Computed values

We ran RPBE on rescaled r2SCAN geometries on nitrogen trapped by the carbon vacancy in niobium carbide (Fm-3m) (N adjacent to 6 Nb) (remark: not checked against measurements) and found that its binding energy Eb between the vacancy and the N interstitial (zero-point vibrations omitted, positive if binding is favourable) is 4.51 eV and its trapping energy of interstitial nitrogen at the vacancy (positive if trapping is favourable, including r2SCAN zero-point energy) is 4.54 eV.